PET-OMAD-S (machine-learned potential) predicts that orthorhombic platinum silicide (+1.6% uniaxial strain along [001]) has a strain energy of 2.357 meV atom⁻¹ and an applied uniaxial stress (σ > 0 for tension) of 3.111 GPa.

PET-OMat-S (machine-learned potential) predicts that Ni2PdFe (space group Pmm2) (+0.75% shear strain between [010] and [100]) has a strain energy of 0.242 meV atom⁻¹ and a stress in shear of 0.846 GPa.

GFN1-xTB (tight binding) predicts that AlGaP2 (space group P3m1) (-1.5% uniaxial strain along [0001]) has a strain energy of 2.073 meV atom⁻¹ and an applied uniaxial stress (σ > 0 for tension) of -2.005 GPa.

PBE+D3(BJ) gives Mo2SSe3 (space group P2/m) (+1.5% shear strain between [010] and [001]) a strain energy of 0.303 meV atom⁻¹ and a stress in shear of 0.339 GPa.

PBEsol gives zirconium silicon sulfide (ZrSiS) (space group P4/nmm) (+1.6% biaxial strain in the (110) plane, other dimensions held) a strain energy of 8.399 meV atom⁻¹ and an average of the two in-plane principal stresses (tension taken as positive) of 5.176 GPa.

GFN1-xTB (tight binding) predicts that gallium nitride (GaN) (+2% uniaxial strain along [0001], other dimensions held) has a strain energy of 3.127 meV atom⁻¹ and an applied uniaxial stress (σ > 0 for tension) of 3.812 GPa.

r²SCAN predicts that HfGe3O8 (space group Cmmm) (-2.4% biaxial strain in the (001) plane) has a strain energy of 16.36 meV atom⁻¹ and an average of the two in-plane principal stresses (tension taken as positive) of -10.81 GPa.

PBEsol predicts that AgCu2Sn (space group Pmm2) (-1.5% uniaxial strain along [001]) has a strain energy of 0.779 meV atom⁻¹ and an applied uniaxial stress (σ > 0 for tension) of -1.168 GPa.

PET-OMat-S (machine-learned potential) predicts that niobium arsenide (NbAs) (space group I4_1md) (+1.5% biaxial strain in the (100) plane) has a strain energy of 4.985 meV atom⁻¹ and an average of the two in-plane principal stresses (tension taken as positive) of 2.988 GPa.

PBE predicts that CdHgS2 (space group P3m1) (-1% uniaxial strain along [0001]) has a strain energy of 0.464 meV atom⁻¹ and an applied uniaxial stress (σ > 0 for tension) of -0.563 GPa.

PBE predicts that a two-dimensional crystal of SnTiS4 (+3% biaxial strain in its plane) has a strain energy of 15.03 meV atom⁻¹ and an average in-plane stress σ2D (+ tensile, − compressive) of 2.141 N/m.

PBE+D3 gives GaBaGeH (space group P3m1) (+1.5% biaxial strain in the (11-20) plane) a strain energy of 2.787 meV atom⁻¹ and an average of the two in-plane principal stresses (tension taken as positive) of 1.340 GPa.